Computed values

| Crystal | Space group | Method | Result |
|---|---|---|---|
| BaGeSe2 | Pmc2_1 | r2SCAN+rVV10 | mean Bader basin volume V_Bader of Ba 25.9 Å^3; mean Bader basin volume V_Bader of Ge 22.5 Å^3; mean Bader basin volume V_Bader of Se 33.3 Å^3 |
| Ce2NpTaN6 | P2_1/c | r2SCAN meta-GGA | mean Bader basin volume V_Bader of Ce 16.8 Å^3; mean Bader basin volume V_Bader of Np 14.1 Å^3; mean Bader basin volume V_Bader of Ta 9.8 Å^3; mean Bader basin volume V_Bader of N 12.9 Å^3 |
| HfTi3Mn2 | P4/mmm | r2SCAN meta-GGA | mean Bader basin volume V_Bader of Hf 23.1 Å^3; mean Bader basin volume V_Bader of Ti 12.6 Å^3; mean Bader basin volume V_Bader of Mn 18.5 Å^3 |
| phosphorus trichloride | Pnma | r2SCAN+rVV10 | mean Bader basin volume V_Bader of P 16.4 Å^3; mean Bader basin volume V_Bader of Cl 31.2 Å^3 |
| VW5Mo2 | I4/mmm | r2SCAN meta-GGA | mean Bader basin volume V_Bader of V 10.2 Å^3; mean Bader basin volume V_Bader of W 16.8 Å^3; mean Bader basin volume V_Bader of Mo 14.9 Å^3 |
| C7H7ClN2S | P-1 | r2SCAN+rVV10 | mean Bader basin volume V_Bader of C 10.0 Å^3; mean Bader basin volume V_Bader of H 5.1 Å^3; mean Bader basin volume V_Bader of N 14.9 Å^3; mean Bader basin volume V_Bader of S 32.1 Å^3; mean Bader basin volume V_Bader of Cl 30.9 Å^3 |
| MoPt2Ge3 | Pmc21 | r2SCAN meta-GGA | mean Bader basin volume V_Bader of Mo 14.9 Å^3; mean Bader basin volume V_Bader of Pt 19.0 Å^3; mean Bader basin volume V_Bader of Ge 14.2 Å^3 |
| MoRhIr2 | Amm2 | r2SCAN meta-GGA | mean Bader basin volume V_Bader of Mo 11.9 Å^3; mean Bader basin volume V_Bader of Rh 13.9 Å^3; mean Bader basin volume V_Bader of Ir 15.6 Å^3 |
| MoSi | Pnma | r2SCAN meta-GGA | mean Bader basin volume V_Bader of Mo 14.9 Å^3; mean Bader basin volume V_Bader of Si 13.0 Å^3 |
| Mg(NO3)2·6H2O | P21/c | r2SCAN+rVV10 | mean Bader basin volume V_Bader of N 5.5 Å^3; mean Bader basin volume V_Bader of H 1.9 Å^3; mean Bader basin volume V_Bader of Mg 4.6 Å^3; mean Bader basin volume V_Bader of O 16.8 Å^3 |
| Y6RuGa2 | P-62m | r2SCAN meta-GGA | mean Bader basin volume V_Bader of Y 19.1 Å^3; mean Bader basin volume V_Bader of Ru 42.1 Å^3; mean Bader basin volume V_Bader of Ga 37.3 Å^3 |
| Ba3InRu2O9 | P-3m1 | r2SCAN meta-GGA | mean Bader basin volume V_Bader of Ba 21.2 Å^3; mean Bader basin volume V_Bader of In 10.7 Å^3; mean Bader basin volume V_Bader of Ru 10.1 Å^3; mean Bader basin volume V_Bader of O 12.1 Å^3 |
| NaCl-type praseodymium phosphide | - | r2SCAN+rVV10 | mean Bader basin volume V_Bader of Pr 20.7 Å^3; mean Bader basin volume V_Bader of P 31.8 Å^3 |
| LaFeNiAs2 | I-4m2 | r2SCAN meta-GGA | mean Bader basin volume V_Bader of La 22.1 Å^3; mean Bader basin volume V_Bader of Fe 12.3 Å^3; mean Bader basin volume V_Bader of Ni 13.2 Å^3; mean Bader basin volume V_Bader of As 21.7 Å^3 |
| Ta3Mn3N | I4_1md | r2SCAN meta-GGA | mean Bader basin volume V_Bader of Ta 15.3 Å^3; mean Bader basin volume V_Bader of Mn 13.4 Å^3; mean Bader basin volume V_Bader of N 9.9 Å^3 |
| La2CoGa2 | C2/m | r2SCAN meta-GGA | mean Bader basin volume V_Bader of La 24.9 Å^3; mean Bader basin volume V_Bader of Co 17.6 Å^3; mean Bader basin volume V_Bader of Ga 23.5 Å^3 |
| MgGeTeO6 | P-31c | r2SCAN meta-GGA | mean Bader basin volume V_Bader of Mg 5.1 Å^3; mean Bader basin volume V_Bader of Ge 6.0 Å^3; mean Bader basin volume V_Bader of Te 8.3 Å^3; mean Bader basin volume V_Bader of O 13.0 Å^3 |
| CaLaCuGe3 | Fmmm | r2SCAN meta-GGA | mean Bader basin volume V_Bader of Ca 14.6 Å^3; mean Bader basin volume V_Bader of La 23.2 Å^3; mean Bader basin volume V_Bader of Cu 19.1 Å^3; mean Bader basin volume V_Bader of Ge 25.1 Å^3 |
| Rh6In2C | P4/mmm | r2SCAN meta-GGA | mean Bader basin volume V_Bader of Rh 15.6 Å^3; mean Bader basin volume V_Bader of In 14.2 Å^3; mean Bader basin volume V_Bader of C 6.9 Å^3 |
| InGa3Sn3 | R-3 | r2SCAN meta-GGA | mean Bader basin volume V_Bader of In 23.7 Å^3; mean Bader basin volume V_Bader of Ga 20.7 Å^3; mean Bader basin volume V_Bader of Sn 27.5 Å^3 |
| Cu2Au6In | C2/m | r2SCAN meta-GGA | mean Bader basin volume V_Bader of Cu 11.9 Å^3; mean Bader basin volume V_Bader of Au 18.5 Å^3; mean Bader basin volume V_Bader of In 15.5 Å^3 |
| NaSr2BiO | P4/mmm | r2SCAN+rVV10 | mean Bader basin volume V_Bader of Na 9.7 Å^3; mean Bader basin volume V_Bader of Sr 19.7 Å^3; mean Bader basin volume V_Bader of Bi 56.8 Å^3; mean Bader basin volume V_Bader of O 18.7 Å^3 |
| C6H18Cl2N18O4Zn | P3 | r2SCAN+rVV10 | mean Bader basin volume V_Bader of Zn 9.5 Å^3; mean Bader basin volume V_Bader of C 6.4 Å^3; mean Bader basin volume V_Bader of O 15.9 Å^3; mean Bader basin volume V_Bader of N 12.9 Å^3; mean Bader basin volume V_Bader of H 3.7 Å^3; mean Bader basin volume V_Bader of Cl 19.2 Å^3 |
| LaYAs | I4/mmm | r2SCAN+rVV10 | mean Bader basin volume V_Bader of La 25.1 Å^3; mean Bader basin volume V_Bader of Y 18.1 Å^3; mean Bader basin volume V_Bader of As 33.7 Å^3 |
| LaRh4In | F-43m | r2SCAN meta-GGA | mean Bader basin volume V_Bader of La 18.9 Å^3; mean Bader basin volume V_Bader of Rh 17.5 Å^3; mean Bader basin volume V_Bader of In 18.2 Å^3 |
| Y5Ge3 | I4/mcm | r2SCAN meta-GGA | mean Bader basin volume V_Bader of Y 18.9 Å^3; mean Bader basin volume V_Bader of Ge 34.6 Å^3 |
| Y4CuTeSe2 | P2/m | r2SCAN+rVV10 | mean Bader basin volume V_Bader of Y 16.6 Å^3; mean Bader basin volume V_Bader of Cu 31.3 Å^3; mean Bader basin volume V_Bader of Te 37.8 Å^3; mean Bader basin volume V_Bader of Se 32.2 Å^3 |
| KInS2 | R-3m | r2SCAN meta-GGA | mean Bader basin volume V_Bader of K 20.7 Å^3; mean Bader basin volume V_Bader of In 15.5 Å^3; mean Bader basin volume V_Bader of S 29.9 Å^3 |
| Rb2AsBr5 | I4mm | r2SCAN+rVV10 | mean Bader basin volume V_Bader of Rb 29.0 Å^3; mean Bader basin volume V_Bader of As 18.8 Å^3; mean Bader basin volume V_Bader of Br 38.3 Å^3 |
| BaIrSi2 | C222_1 | r2SCAN meta-GGA | mean Bader basin volume V_Bader of Ba 24.1 Å^3; mean Bader basin volume V_Bader of Ir 25.2 Å^3; mean Bader basin volume V_Bader of Si 16.1 Å^3 |
| ordered MgIn3.75Ga0.25 | P4/mmm | r2SCAN meta-GGA | mean Bader basin volume V_Bader of Mg 8.5 Å^3; mean Bader basin volume V_Bader of In 28.6 Å^3; mean Bader basin volume V_Bader of Ga 22.3 Å^3 |
| Mg2RhIrO6 | R3 | r2SCAN meta-GGA | mean Bader basin volume V_Bader of Mg 4.6 Å^3; mean Bader basin volume V_Bader of Rh 11.6 Å^3; mean Bader basin volume V_Bader of Ir 11.7 Å^3; mean Bader basin volume V_Bader of O 11.8 Å^3 |